Simulation summary

Compound & Symmetry & measured & Theory & Result \\
\hline
intermetallic ScNbCo2 & #123 & - & r²SCAN & site moments (Sc) -0.25 μB; site moments (Nb) -0.03 μB; site moments (Co) 1.45 μB \\
intermetallic Sc2MgHf & #160 & - & r²SCAN & mean Bader charge (Sc) 0.85 e; mean Bader charge (Mg) -0.36 e; mean Bader charge (Hf) -1.33 e \\
PuZnPO & #166 & - & r2SCAN shifted to the HSE06 gap & refractive index at long wavelengths 3.08; electronic permittivity 9.50; refractive index at 589 nm 3.16; birefringence at long wavelengths 0.355; birefringence at 589 nm 0.464; onset of direct absorption at 1 per μm 1.58 eV \\
copper gallium silicide (Cu5GaSi) & #63 & - & r²SCAN & interband ε2 (3 eV) 13; interband ε2 (5 eV) 6.4 \\
Zn3PAt3 & Pm & - & r2SCAN + SOC & valence spin splitting 9 meV; valence spin splitting coefficient α 0.46 eV Å; conduction spin splitting 30 meV; conduction spin splitting coefficient α 0.98 eV Å \\
La3CBr5 & #15 & - & r2SCAN+rVV10 shifted to the HSE06 gap & onset of direct absorption at 1 per μm 3.17 eV; calculated onset above band gap 0.16 eV; onset of direct absorption at 10 per μm 3.40 eV; direct absorption at 589 nm 0.00 per μm; efficiency of an ideal solar cell 0.5 μm thick by direct absorption 2.9 % \\
intermetallic La5Ru2Pt & #140 & - & r²SCAN & electrons per atom (filled shells, Pt 5d) 9.0; band centre from the Fermi level (filled shells, Pt 5d) -3.05 eV \\
intermetallic Pd4PtIn5 & #123 & - & r²SCAN & energy of formation -0.5 eV/atom \\
intermetallic Y3ZrIr4 & #123 & - & r²SCAN & shear modulus 49.5 GPa; Young's modulus 134 GPa; Poisson ratio 0.35; density 12 g/cm³; hydrostatic bulk modulus 150 GPa; universal anisotropy index 0.17 \\
half-Heusler ErNiSb & - & - & r²SCAN & distance to the next valence band 0.00 eV \\
Rb(UO2)2(C2O4)2(OH)·2H2O & #11 & - & r2SCAN+U shifted to the HSE06 gap & refractive index at long wavelengths 1.65; electronic permittivity 2.71; refractive index at 589 nm 1.67; birefringence at long wavelengths 0.092; birefringence at 589 nm 0.102; Abbe number 36 \\
Ag2GaGeSe4 & #82 & - & r2SCAN+rVV10 & wavelength (dip in reflectance) 720 nm; reflectance (dip in reflectance) 21 % \\
Sr2DyCu2GaO7 & #46 & - & r²SCAN & mean electron mass 1.00 m_e \\
CsBe4(BO3)3 & #62 & density = 3.176 g/cm³ (calculated from X-ray cell, X-ray diffraction) & r²SCAN & energy above hull 0.0 meV/atom; cohesive energy 6.31 eV/atom; density 3.17 g/cm³ \\
SrIr2GeAs & #107 & - & r²SCAN & field gradient Vzz (Sr) -3.45 ×10²¹ V/m²; field gradient's asymmetry (Sr) 0.00; quadrupole coupling size (Sr) 25.5 MHz; highest NQR line (Sr) 4.25 MHz; field gradient Vzz (Ge) 1.40 ×10²¹ V/m²; field gradient's asymmetry (Ge) 0.00 \\
CaYNi2In4 & Amm2 & - & r²SCAN & electrons per atom (filled shells, Y 4d) 2.1; band centre from the Fermi level (filled shells, Y 4d) -2.23 eV; electrons per atom (filled shells, Ni 3d) 8.9; band centre from the Fermi level (filled shells, Ni 3d) -1.62 eV; electrons per atom (filled shells, In 5s) 1.2; band centre from the Fermi level (filled shells, In 5s) -5.86 eV \\
Cu3Mg3(AsO4)4 & P21/c & - & r2SCAN shifted to the HSE06 gap & refractive index at long wavelengths 1.77; electronic permittivity 3.13; refractive index at 589 nm 1.80; birefringence at long wavelengths 0.097; birefringence at 589 nm 0.112; Abbe number 31 \\
thallium neptunium sulfide (Tl5NpS4) & #12 & - & r2SCAN+rVV10 & plasma frequency 1.23 eV; rms Fermi velocity 2.93 ×10⁵ m/s; resistivity times mean free path 103 ×10⁻¹⁶ Ω m²; lowest plasma frequency 0.54 eV; highest plasma frequency 1.68 eV; resistivity times mean free path along best axis 52.5 ×10⁻¹⁶ Ω m² \\
intermetallic Cr5FeRh6 & #71 & - & r²SCAN & mean Bader charge (Cr) 0.82 e; mean Bader charge (Fe) 0.52 e; mean Bader charge (Rh) -0.77 e \\
Zn2RuCl8 & P-1 & - & r2SCAN+rVV10 & volume 23 Å³/atom \\
KMnScS3 & Cmcm & - & r²SCAN & energy of formation -1.7 eV/atom \\
NaCm2F8 & C2/m & - & r²SCAN & net moment 13 μB per formula unit; magnetisation 1.00 T; spin polarisation at Fermi level 100 % \\
intermetallic ZrNbPd14 & #123 & - & r²SCAN & plasma frequency 3.88 eV; rms Fermi velocity 3.12 ×10⁵ m/s; resistivity times mean free path 13.2 ×10⁻¹⁶ Ω m²; lowest plasma frequency 3.14 eV; highest plasma frequency 4.20 eV; resistivity times mean free path along best axis 12.0 ×10⁻¹⁶ Ω m² \\
ordered Hf0.5Ti0.5W7 & #65 & - & r²SCAN & interband ε2 (3 eV) 19; interband ε2 (5 eV) 19 \\